We ran r2SCAN on the (100) Sr₂Ag₂Ga surface (C2/c) (5.0 Å film) and found that its DOS within ~0.2 eV of E_F is 0.694 states/eV per atom.

When ZrTi₂C₃ (I4/mmm) is calculated with LDA, the DOS within ~0.2 eV of E_F is 0.144 states/eV per atom.

When V3Cr5 (P4/mmm) is calculated with MS-B86bl, the DOS within ~0.2 eV of E_F is 0.613 states/eV per atom.

We ran LDA on Sn₂HgBi₂ (P1̄) and found that its DOS within ~0.2 eV of E_F is 0.463 states/eV per atom.

When the (111) Cu3Au-type TiIr₃ surface (6.6 Å film) is calculated with optB88-vdW, the DOS within ~0.2 eV of E_F is 1.155 states/eV per atom.

When the (101) Ta₅Cu₄Ge₄ surface (I4/m) (10.3 Å film) is calculated with HSE06, the DOS within ~0.2 eV of E_F is 0.324 states/eV per atom.

When Mo2ReS4Se2 (Cm) is calculated with MS0, the DOS within ~0.2 eV of E_F is 0.571 states/eV per atom.

When Sc₂SbS (R3̄m) is calculated with HSEsol+SOC, the DOS within ~0.2 eV of E_F is 0.374 states/eV per atom and the average v_F is 5.806 10⁵ m/s.

We ran r2SCAN on orthorhombic CoSe₂ and found that its DOS within ~0.2 eV of E_F is 0.871 states/eV per atom.

When the (110) K₃Sb₂ surface (C2/c) (12.9 Å film) is calculated with HSE06, the DOS within ~0.2 eV of E_F is 0.532 states/eV per atom.

When the (11-20) surface of La2RhAs2 (P63/mmc) (6.4 Å film) is calculated with EV93, the DOS within ~0.2 eV of E_F is 0.855 states/eV per atom.

We ran PBEsol on a thin film exposing the (101̄0) face of TaCrAlC (about 8 Å thick (on the ordered crystal's own axes), with Si for the outermost Al) (remark: doubtful) and found that its DOS within ~0.2 eV of E_F is 0.739 states/eV per atom and its maximum local spin moment is 1.967 Bohr magnetons.

When the (001) Au₃Cu₂ surface (Immm) (22.5 Å film) is calculated with HSE06, the DOS within ~0.2 eV of E_F is 0.237 states/eV per atom.

We ran PBEsol on the (001) K₂OsBr₆ surface (C2/m) (17.8 Å film) and found that its DOS within ~0.2 eV of E_F is 0.559 states/eV per atom, its spin polarization near the Fermi level is -98.70 % and its maximum local spin moment is 1.276 Bohr magnetons.

When the (001) Ca₅Au₂ surface (C2/c) (7.6 Å film) is calculated with TASK, the DOS within ~0.2 eV of E_F is 0.606 states/eV per atom.

When HfMoN (P4/nmm) is calculated with r2SCAN, the DOS within ~0.2 eV of E_F is 0.361 states/eV per atom.

When a (100) film of Fe2Pt2Ni5 (about 12 Å thick (on the ordered crystal's own axes)) is calculated with r2SCAN, the DOS within ~0.2 eV of E_F is 0.850 states/eV per atom, the spin polarization near the Fermi level is -67.01 % and the maximum local spin moment is 3.068 Bohr magnetons.

We ran r2SCAN on the (110) SrGa₂Al surface (Pnma) (9.1 Å film) and found that its DOS within ~0.2 eV of E_F is 0.411 states/eV per atom.

When a thin film exposing the (001) face of Pd₈Al (about 8 Å thick) is calculated with optPBE-vdW, the DOS within ~0.2 eV of E_F is 1.159 states/eV per atom.

When a thin film exposing the (110) face of TiPt (about 8 Å thick, with Pd for the outermost Pt) is calculated with PBEsol, the DOS within ~0.2 eV of E_F is 1.038 states/eV per atom.

We ran r2SCAN on a (110) film of Ta3Pt4 (about 7 Å thick) and found that its DOS within ~0.2 eV of E_F is 0.593 states/eV per atom.

When a 2D slab of GaAl₃N₃Sb (P3m1) (1 layer) is calculated with HISS+SOC (remark: doubtful), the DOS within ~0.2 eV of E_F is 0.092 states/eV per atom.

When the (110) surface of YHf4Ru5 (P4/mmm) (9.1 Å film) is calculated with LDA, the DOS within ~0.2 eV of E_F is 0.796 states/eV per atom.

We ran r2SCAN+SOC on the (110) surface of VTc (Pm-3m) (10.6 Å film) and found that its DOS within ~0.2 eV of E_F is 0.655 states/eV per atom.